We ran DFT-r2SCAN on LaRuSi2 in No. 11 and found that its formation energy is -0.88 eV per atom.
We ran DFT-r2SCAN on Fe5Co4Ge in No. 12 and found that its formation energy is -0.18 eV per atom.
We ran r²SCAN+rVV10 on ZrSiPo in No. 129 and found that its formation energy is -0.72 eV per atom.
When Sr3(AsO4)2 in No. 166 is calculated with DFT-HSE06, the formation energy is -2.37 eV per atom. In the lab, it shows a formation enthalpy of -800.7 kcal/mol (single crystal, 298 K).
We ran DFT-r2SCAN on Ge2Te3 in No. 162 and found that its formation energy is -0.05 eV per atom.
We ran r²SCAN+rVV10 on BaSn3S4 in No. 166 and found that its formation energy is -0.89 eV per atom.
When BaNi8As4 in No. 87 is calculated with DFT-r2SCAN, the formation energy is -0.45 eV per atom.
When Ni7GaAs2 in No. 139 is calculated with DFT-r2SCAN, the formation energy is -0.25 eV per atom.
We ran rev-vdW-DF2 on Bi2SeS2 in No. 62 and found that its formation energy is -0.39 eV per atom.
We ran DFT-r2SCAN on MgAs2 in No. 98 and found that its formation energy is -0.43 eV per atom.
We ran DFT-HSE06 on PdZrF6 in No. 225 and found that its formation energy is -2.98 eV per atom.
We ran r²SCANh on wurtzite-derived Mg2SbN3 and found that its formation energy is -0.53 eV per atom.
When Nb2Mn3Ni in P63/mmc is calculated with DFT-r2SCAN, the formation energy is -0.09 eV per atom.
We ran DFT-r2SCAN on LiBF4 in No. 152 and found that its formation energy is -3.17 eV per atom. In experiments on LiBF4 (P3121), the formation enthalpy is -1876 kJ/mol (298 K).
When Fe3O4 in No. 74 is calculated with r²SCAN+U, the formation energy is -1.65 eV per atom. In experiments on Fe3O4 (magnetite, α, Fd-3m), the formation enthalpy is -1118.4 kJ/mol, or -1.6559 eV/atom (298 K).
When Cs4KHg3F12 in No. 229 is calculated with DFT-r2SCAN, the formation energy is -2.30 eV per atom.